Computed values

| Formula | Symmetry | Case | Method | Remark | Result | lab value |
|---|---|---|---|---|---|---|
| monoclinic Sc10O6Se9 | C2/m, no. 12 | temperature: 300 | r²SCAN+rVV10 | - | lattice thermal conductivity along the most conductive direction at 300 K (BTE, r2SCAN) 4.87 W m⁻¹ K⁻¹; lattice contribution to the thermal conductivity at 300 K (directional average, single isotope per element, r2SCAN + BTE) 4.69 W m⁻¹ K⁻¹; four-phonon (4ph) share of scattering among the phonons responsible for heat transport at 300 K from the Peierls–Boltzmann equation in r2SCAN 3.8 %; Λ50 at 300 K (phonon BTE, r2SCAN) 50.4 nm; a-axis lattice thermal conductivity at 300 K (r2SCAN, phonon BTE) 4.72 W m⁻¹ K⁻¹; κ_lat,b (300 K, BTE, r2SCAN) 4.40 W m⁻¹ K⁻¹ | - |
| trigonal Al2Ta6O11 | P-3m1, no. 164 | temperature: 300 | r²SCAN | - | lattice thermal conductivity along the most conductive direction at 300 K (BTE, r2SCAN) 29.89 W m⁻¹ K⁻¹; lattice contribution to the thermal conductivity at 300 K (directional average, single isotope per element, r2SCAN + BTE) 25.94 W m⁻¹ K⁻¹; four-phonon (4ph) share of scattering among the phonons responsible for heat transport at 300 K from the Peierls–Boltzmann equation in r2SCAN 1.7 %; Λ50 at 300 K (phonon BTE, r2SCAN) 205.2 nm; a-axis lattice thermal conductivity at 300 K (r2SCAN, phonon BTE) 29.89 W m⁻¹ K⁻¹; κ_lat,b (300 K, BTE, r2SCAN) 29.89 W m⁻¹ K⁻¹ | - |
| hexagonal MgNi3O7 | P6_3, no. 173 | - | r²SCAN | - | lattice thermal conductivity along the most conductive direction at 300 K (BTE, r2SCAN) 24.87 W m⁻¹ K⁻¹ | - |
| monoclinic TmYO2(O2) | Cm, no. 8 | temperature: 300 | r²SCAN | - | lattice thermal conductivity along the most conductive direction at 300 K (BTE, r2SCAN) 17.35 W m⁻¹ K⁻¹; lattice contribution to the thermal conductivity at 300 K (directional average, single isotope per element, r2SCAN + BTE) 15.51 W m⁻¹ K⁻¹; four-phonon (4ph) share of scattering among the phonons responsible for heat transport at 300 K from the Peierls–Boltzmann equation in r2SCAN 3.2 %; Λ50 at 300 K (phonon BTE, r2SCAN) 50.7 nm; a-axis lattice thermal conductivity at 300 K (r2SCAN, phonon BTE) 17.28 W m⁻¹ K⁻¹; κ_lat,b (300 K, BTE, r2SCAN) 16.37 W m⁻¹ K⁻¹ | - |
| K2YScO4 | R-3m | temperature: 300 | r²SCAN | - | lattice thermal conductivity along the most conductive direction at 300 K (BTE, r2SCAN) 7.29 W m⁻¹ K⁻¹; lattice contribution to the thermal conductivity at 300 K (directional average, single isotope per element, r2SCAN + BTE) 5.95 W m⁻¹ K⁻¹; four-phonon (4ph) share of scattering among the phonons responsible for heat transport at 300 K from the Peierls–Boltzmann equation in r2SCAN 10.8 %; Λ50 at 300 K (phonon BTE, r2SCAN) 12.3 nm; a-axis lattice thermal conductivity at 300 K (r2SCAN, phonon BTE) 7.29 W m⁻¹ K⁻¹; κ_lat,b (300 K, BTE, r2SCAN) 7.29 W m⁻¹ K⁻¹ | - |
| rhombohedral InGaTeSe | R3m, no. 160 | temperature: 300 | r²SCAN+rVV10 | - | lattice thermal conductivity along the most conductive direction at 300 K (BTE, r2SCAN) 11.60 W m⁻¹ K⁻¹; lattice contribution to the thermal conductivity at 300 K (directional average, single isotope per element, r2SCAN + BTE) 8.39 W m⁻¹ K⁻¹; four-phonon (4ph) share of scattering among the phonons responsible for heat transport at 300 K from the Peierls–Boltzmann equation in r2SCAN 13.2 %; Λ50 at 300 K (phonon BTE, r2SCAN) 98.4 nm; a-axis lattice thermal conductivity at 300 K (r2SCAN, phonon BTE) 11.60 W m⁻¹ K⁻¹; κ_lat,b (300 K, BTE, r2SCAN) 11.60 W m⁻¹ K⁻¹ | - |
| monoclinic Y2GeO5 | C2/c, no. 15 | - | r²SCAN | - | lattice thermal conductivity along the most conductive direction at 300 K (BTE, r2SCAN) 3.37 W m⁻¹ K⁻¹ | - |
| CdSc2O4 | Fd-3m | temperature: 300 | r²SCAN | - | lattice thermal conductivity along the most conductive direction at 300 K (BTE, r2SCAN) 13.56 W m⁻¹ K⁻¹; lattice contribution to the thermal conductivity at 300 K (directional average, single isotope per element, r2SCAN + BTE) 13.73 W m⁻¹ K⁻¹; four-phonon (4ph) share of scattering among the phonons responsible for heat transport at 300 K from the Peierls–Boltzmann equation in r2SCAN 4.1 %; Λ50 at 300 K (phonon BTE, r2SCAN) 60.5 nm; a-axis lattice thermal conductivity at 300 K (r2SCAN, phonon BTE) 13.56 W m⁻¹ K⁻¹; κ_lat,b (300 K, BTE, r2SCAN) 13.56 W m⁻¹ K⁻¹ | - |
| Ga3Al5O12 | Pm | temperature: 300 | r²SCAN | - | lattice thermal conductivity along the most conductive direction at 300 K (BTE, r2SCAN) 33.02 W m⁻¹ K⁻¹; lattice contribution to the thermal conductivity at 300 K (directional average, single isotope per element, r2SCAN + BTE) 22.18 W m⁻¹ K⁻¹; four-phonon (4ph) share of scattering among the phonons responsible for heat transport at 300 K from the Peierls–Boltzmann equation in r2SCAN 2.8 %; Λ50 at 300 K (phonon BTE, r2SCAN) 72.1 nm; a-axis lattice thermal conductivity at 300 K (r2SCAN, phonon BTE) 13.96 W m⁻¹ K⁻¹; κ_lat,b (300 K, BTE, r2SCAN) 33.02 W m⁻¹ K⁻¹ | - |
| calcite CaCO3 | R-3c | temperature: 300 | r²SCAN | - | lattice thermal conductivity along the most conductive direction at 300 K (BTE, r2SCAN) 2.94 W m⁻¹ K⁻¹; lattice contribution to the thermal conductivity at 300 K (directional average, single isotope per element, r2SCAN + BTE) 2.80 W m⁻¹ K⁻¹; four-phonon (4ph) share of scattering among the phonons responsible for heat transport at 300 K from the Peierls–Boltzmann equation in r2SCAN 37.0 %; Λ50 at 300 K (phonon BTE, r2SCAN) 3.3 nm; a-axis lattice thermal conductivity at 300 K (r2SCAN, phonon BTE) 2.72 W m⁻¹ K⁻¹; κ_lat,b (300 K, BTE, r2SCAN) 2.72 W m⁻¹ K⁻¹ | thermal conductivity 4.64 W/(m K) (in the basal plane, 273 K) |
| Cu3TaTe4 | P-43m | temperature: 300 | r²SCAN+rVV10 | - | lattice thermal conductivity along the most conductive direction at 300 K (BTE, r2SCAN) 5.06 W m⁻¹ K⁻¹; lattice contribution to the thermal conductivity at 300 K (directional average, single isotope per element, r2SCAN + BTE) 5.13 W m⁻¹ K⁻¹; four-phonon (4ph) share of scattering among the phonons responsible for heat transport at 300 K from the Peierls–Boltzmann equation in r2SCAN 8.0 %; Λ50 at 300 K (phonon BTE, r2SCAN) 85.4 nm; a-axis lattice thermal conductivity at 300 K (r2SCAN, phonon BTE) 5.06 W m⁻¹ K⁻¹; κ_lat,b (300 K, BTE, r2SCAN) 5.06 W m⁻¹ K⁻¹ | - |
| Tl2Pb3O4 | C2/c | temperature: 300 | r²SCAN | - | lattice thermal conductivity along the most conductive direction at 300 K (BTE, r2SCAN) 1.26 W m⁻¹ K⁻¹; lattice contribution to the thermal conductivity at 300 K (directional average, single isotope per element, r2SCAN + BTE) 0.88 W m⁻¹ K⁻¹; four-phonon (4ph) share of scattering among the phonons responsible for heat transport at 300 K from the Peierls–Boltzmann equation in r2SCAN 14.6 %; Λ50 at 300 K (phonon BTE, r2SCAN) 9.3 nm; a-axis lattice thermal conductivity at 300 K (r2SCAN, phonon BTE) 1.02 W m⁻¹ K⁻¹; κ_lat,b (300 K, BTE, r2SCAN) 0.50 W m⁻¹ K⁻¹ | - |
| Be2PoSe | I-42d | temperature: 300 | r²SCAN | - | lattice thermal conductivity along the most conductive direction at 300 K (BTE, r2SCAN) 27.41 W m⁻¹ K⁻¹; lattice contribution to the thermal conductivity at 300 K (directional average, single isotope per element, r2SCAN + BTE) 28.35 W m⁻¹ K⁻¹; four-phonon (4ph) share of scattering among the phonons responsible for heat transport at 300 K from the Peierls–Boltzmann equation in r2SCAN 4.0 %; Λ50 at 300 K (phonon BTE, r2SCAN) 308.1 nm; a-axis lattice thermal conductivity at 300 K (r2SCAN, phonon BTE) 24.98 W m⁻¹ K⁻¹; κ_lat,b (300 K, BTE, r2SCAN) 24.98 W m⁻¹ K⁻¹ | - |
| rhombohedral RhIrS3 | R-3, no. 148 | temperature: 300, grain: 20 | r²SCAN+rVV10 | - | lattice thermal conductivity along the most conductive direction at 300 K (BTE, r2SCAN) 24.67 W m⁻¹ K⁻¹; lattice contribution to the thermal conductivity at 300 K (directional average, single isotope per element, r2SCAN + BTE) 24.76 W m⁻¹ K⁻¹; four-phonon (4ph) share of scattering among the phonons responsible for heat transport at 300 K from the Peierls–Boltzmann equation in r2SCAN 2.1 %; Λ50 at 300 K (phonon BTE, r2SCAN) 155.9 nm; a-axis lattice thermal conductivity at 300 K (r2SCAN, phonon BTE) 24.35 W m⁻¹ K⁻¹; κ_lat,b (300 K, BTE, r2SCAN) 24.35 W m⁻¹ K⁻¹ | - |
| hexagonal RbSnBi | P6_3mc, no. 186 | - | r²SCAN | - | lattice thermal conductivity along the most conductive direction at 300 K (BTE, r2SCAN) 1.61 W m⁻¹ K⁻¹ | - |
| tetragonal Fe2Ga2AlN5 | I-4m2, no. 119 | temperature: 300 | r²SCAN | without scattering by spins | lattice thermal conductivity along the most conductive direction at 300 K (BTE, r2SCAN) 97.94 W m⁻¹ K⁻¹; lattice contribution to the thermal conductivity at 300 K (directional average, single isotope per element, r2SCAN + BTE) 93.07 W m⁻¹ K⁻¹; a-axis lattice thermal conductivity at 300 K (r2SCAN, phonon BTE) 97.94 W m⁻¹ K⁻¹; κ_lat,b (300 K, BTE, r2SCAN) 97.94 W m⁻¹ K⁻¹; κL,c(300 K) from DFT (r2SCAN) + phonon BTE 68.14 W m⁻¹ K⁻¹ | - |
| triclinic NbS3 | - | - | r²SCAN+rVV10 | - | lattice thermal conductivity along the most conductive direction at 300 K (BTE, r2SCAN) 21.20 W m⁻¹ K⁻¹ | - |
| Mg3HgCd2Sb12 | C2 | temperature: 300 | r²SCAN+rVV10 | - | lattice thermal conductivity along the most conductive direction at 300 K (BTE, r2SCAN) 1.25 W m⁻¹ K⁻¹; lattice contribution to the thermal conductivity at 300 K (directional average, single isotope per element, r2SCAN + BTE) 1.05 W m⁻¹ K⁻¹; four-phonon (4ph) share of scattering among the phonons responsible for heat transport at 300 K from the Peierls–Boltzmann equation in r2SCAN 20.5 %; Λ50 at 300 K (phonon BTE, r2SCAN) 29.2 nm; a-axis lattice thermal conductivity at 300 K (r2SCAN, phonon BTE) 0.88 W m⁻¹ K⁻¹; κ_lat,b (300 K, BTE, r2SCAN) 1.09 W m⁻¹ K⁻¹ | - |
| monoclinic AlWO4 | C2/m, no. 12 | temperature: 300 | r²SCAN | - | lattice thermal conductivity along the most conductive direction at 300 K (BTE, r2SCAN) 44.93 W m⁻¹ K⁻¹; lattice contribution to the thermal conductivity at 300 K (directional average, single isotope per element, r2SCAN + BTE) 33.05 W m⁻¹ K⁻¹; four-phonon (4ph) share of scattering among the phonons responsible for heat transport at 300 K from the Peierls–Boltzmann equation in r2SCAN 2.6 %; Λ50 at 300 K (phonon BTE, r2SCAN) 72.2 nm; a-axis lattice thermal conductivity at 300 K (r2SCAN, phonon BTE) 25.44 W m⁻¹ K⁻¹; κ_lat,b (300 K, BTE, r2SCAN) 44.93 W m⁻¹ K⁻¹ | - |
| trigonal Cu3ZrTeI5 | P3_1, no. 144 | temperature: 300 | r²SCAN+rVV10 | - | lattice thermal conductivity along the most conductive direction at 300 K (BTE, r2SCAN) 0.81 W m⁻¹ K⁻¹; lattice contribution to the thermal conductivity at 300 K (directional average, single isotope per element, r2SCAN + BTE) 0.53 W m⁻¹ K⁻¹; four-phonon (4ph) share of scattering among the phonons responsible for heat transport at 300 K from the Peierls–Boltzmann equation in r2SCAN 16.1 %; Λ50 at 300 K (phonon BTE, r2SCAN) 27.5 nm; a-axis lattice thermal conductivity at 300 K (r2SCAN, phonon BTE) 0.40 W m⁻¹ K⁻¹; κ_lat,b (300 K, BTE, r2SCAN) 0.40 W m⁻¹ K⁻¹ | - |
| cubic K4PbGe3 | P-43n, no. 218 | temperature: 300 | r²SCAN | - | lattice thermal conductivity along the most conductive direction at 300 K (BTE, r2SCAN) 0.28 W m⁻¹ K⁻¹; lattice contribution to the thermal conductivity at 300 K (directional average, single isotope per element, r2SCAN + BTE) 0.28 W m⁻¹ K⁻¹; four-phonon (4ph) share of scattering among the phonons responsible for heat transport at 300 K from the Peierls–Boltzmann equation in r2SCAN 8.6 %; Λ50 at 300 K (phonon BTE, r2SCAN) 16.5 nm; a-axis lattice thermal conductivity at 300 K (r2SCAN, phonon BTE) 0.28 W m⁻¹ K⁻¹; κ_lat,b (300 K, BTE, r2SCAN) 0.28 W m⁻¹ K⁻¹ | - |
| ZrO2 | Pca21 | - | r²SCAN | - | lattice thermal conductivity along the most conductive direction at 300 K (BTE, r2SCAN) 9.73 W m⁻¹ K⁻¹ | - |
| tetragonal ZnBeSi2N4 | I-4, no. 82 | temperature: 300, grain: 20 | r²SCAN | - | lattice thermal conductivity along the most conductive direction at 300 K (BTE, r2SCAN) 61.55 W m⁻¹ K⁻¹; lattice contribution to the thermal conductivity at 300 K (directional average, single isotope per element, r2SCAN + BTE) 58.10 W m⁻¹ K⁻¹; four-phonon (4ph) share of scattering among the phonons responsible for heat transport at 300 K from the Peierls–Boltzmann equation in r2SCAN 2.1 %; Λ50 at 300 K (phonon BTE, r2SCAN) 220.4 nm; a-axis lattice thermal conductivity at 300 K (r2SCAN, phonon BTE) 48.41 W m⁻¹ K⁻¹; κ_lat,b (300 K, BTE, r2SCAN) 48.41 W m⁻¹ K⁻¹ | - |
| triclinic La4Bi2O9 | P1, no. 1 | - | r²SCAN | - | lattice thermal conductivity along the most conductive direction at 300 K (BTE, r2SCAN) 1.59 W m⁻¹ K⁻¹ | - |